Computed values

Within a learned potential, in random cells that it relaxed and DFT didn't, TaV3B6 (space group Amm2) (pair: Ta V) is found to have an ordering energy by a learned potential, in cells that it relaxed and DFT didn't of -4 meV per atom.

AgCu2In3Mg8 (space group P4/mmm, #123) (pair: In Mg) was studied in a learned potential, in random cells that it relaxed and DFT didn't, where its ordering energy by a learned potential, in cells that it relaxed and DFT didn't equals 25 meV per atom.

LiMg6B2 (space group P-6m2) (pair: Li Mg) was studied in a learned potential, in random cells that it relaxed and DFT didn't, where its ordering energy by a learned potential, in cells that it relaxed and DFT didn't equals -5 meV per atom.

Within a learned potential, in random cells that it relaxed and DFT didn't, Ba3LaLu2ScO9 (space group R3) (pair: Lu Sc) is found to have an ordering energy by a learned potential, in cells that it relaxed and DFT didn't of 0.0 meV per atom.

Within a learned potential, in random cells that it relaxed and DFT didn't, Mn2NaO12Pb2V3 (space group I41/acd, #142) (pair: Na Pb) is found to have an ordering energy by a learned potential, in cells that it relaxed and DFT didn't of -1 meV per atom.

Li5Ag4Sb3 (space group I-4m2) (pair: Ag Li) was studied in a learned potential, in random cells that it relaxed and DFT didn't, where its ordering energy by a learned potential, in cells that it relaxed and DFT didn't equals 30 meV per atom.

Co4Ni4Pd (space group I4/mmm, #139) (pair: Co Ni) was studied in a learned potential, in random cells that it relaxed and DFT didn't, where its ordering energy by a learned potential, in cells that it relaxed and DFT didn't equals 9 meV per atom.

TiTa3 (space group Fm-3m) (pair: Ta Ti) was studied in a learned potential, in random cells that it relaxed and DFT didn't, where its ordering energy by a learned potential, in cells that it relaxed and DFT didn't equals -7 meV per atom.

Within a learned potential, in random cells that it relaxed and DFT didn't, C4ReTa4 (space group I4/m, #87) (pair: Re Ta) is found to have an ordering energy by a learned potential, in cells that it relaxed and DFT didn't of 97 meV per atom.

Within a learned potential, in random cells that it relaxed and DFT didn't, Au4KNa (space group F-43m, #216) (pair: K Na) is found to have an ordering energy by a learned potential, in cells that it relaxed and DFT didn't of -6 meV per atom.

AlCu4Si (space group Amm2, #38) (pair: Al Si) was studied in a learned potential, in random cells that it relaxed and DFT didn't, where its ordering energy by a learned potential, in cells that it relaxed and DFT didn't equals 4 meV per atom.